Computed values

Y4AlTe [No. 62] was studied in DFT (r2SCAN), where its formation energy equals -0.64 eV/atom.

Ac2Mn2S5 [No. 12] was studied in DFT (r2SCAN), where its formation energy equals -1.90 eV/atom.